Crystal	Symmetry	Method	Formation energy from the elements [eV/atom]
Ge$_5$C$_2$F$_2$	P-1	r2SCAN+rVV10	-0.66